DFT results

When a Te atom occupying a Se lattice site (TeSe) (next to 4 Zn) in ordered Cd0.125Zn0.875S0.75Se0.25 (P1) (sublattice concentration 1/4) is calculated with DFT (r2SCAN), the cell length a is 3.913 Å, the b is 6.812 Å, the c is 13.40 Å, the mean distance between the dopant and its 4 nearest neighbours is 2.564 Å and the change in average atomic volume is 1.577 %.

When the (110) surface of RuRh2Pd (P4/mmm) (7.6 Å film) is calculated with mTASK, the WF is 4.35 eV.

We ran DFT (PBEsol) on the neutral Te vacancy (VTe) (site 5 of 7) in ordered ZnS0.125Te0.875 (R3m) (48-atom cell, chemical potentials of the pure elements) (remark: doubtful: the cells may differ in a second way, such as a distortion that only some of them made, so their differences needn't come from the stated change) and found that its E_f is 3.09 eV.

When ordered Cd0.6Hg0.4Se0.4Te0.6 (Cm) is calculated with DFT (PBEsol), the V/N is 32.0 Å^3/atom.

We ran HSE03 on the Co2CuSn4(0001) surface (R-3m) (8.7 Å thick layer) and found that its density of electronic states g(E) within roughly 0.2 eV on either side of the Fermi level is 0.428 states/eV per atom.

We ran TASK on an Au atom occupying a Ru lattice site (AuRu) in La3Ru (Pnma) (sublattice concentration 1/8) and found that its density of electronic states g(E) within roughly 0.4 eV on either side of the Fermi level is 0.968 states/eV per atom.

When B2BeC2 (Pmmn) is calculated with DFT (r2SCAN), the cell length a is 5.415 Å, the b is 6.134 Å and the c is 4.683 Å.

We ran DFT (r2SCAN) on the (100) surface of Ti2PtNi2 (P4/mbm) (6.7 Å film) and found that its WF is 3.85 eV.

We ran vdW-DF2 on a Pd atom occupying an Ir lattice site (PdIr) in IrRhY2 (Fm-3m) (sublattice concentration 1/8) and found that its energy of substitution is 0.19 eV.

We ran DFT (PBEsol) on a Si atom occupying a Ge lattice site (SiGe) (site 2 of 3) in Ge4InPd3Sr2 (C222) (sublattice concentration 1/12) and found that its energy of substitution is -0.10 eV.

We ran BEEF-vdW on Hf2MoZn2 (Cmmm) and found that its density of electronic states g(E) within roughly 0.2 eV on either side of the Fermi level is 0.816 states/eV per atom.

We ran DFT (r2SCAN) on the (10-10) surface of LaAg3Zn2 (P63/mmc) (7.9 Å film) (remark: doubtful: the cells may differ in a second way, such as a distortion that only some of them made, so their differences needn't come from the stated change) and found that its surface energy per unit area is 1.05 J m⁻².

When the ZrNiAl-type LaPdSn(10-10) surface (6.6 Å thick layer) is calculated with HISS (remark: doubtful: it includes the strain energy of another functional's geometry), the surface energy per unit area is 1.16 J m⁻².

When Sr3VN3 (Cmcm) is calculated with DD-RSH-CAM, the calculated widest DOS gap near the Fermi level EF is 2.382 eV and the calculated gap between the highest occupied and lowest unoccupied levels is 2.382 eV.

When the Au4CaCd2(100) surface (I4/mmm) (7.1 Å thick layer) is calculated with r²SCAN+SOC (remark: doubtful), the density of electronic states g(E) within roughly 0.2 eV on either side of the Fermi level is 0.341 states/eV per atom.

When a Lu atom occupying a Nb lattice site (LuNb) in indium niobate (P2/c) (12.5% Lu doping) is calculated with hybrid DFT (HSE06), the cell length a is 4.852 Å, the b is 5.835 Å, the c is 5.201 Å, the mean distance between the dopant and its 6 nearest neighbours is 2.177 Å and the change in average atomic volume is 2.171 %.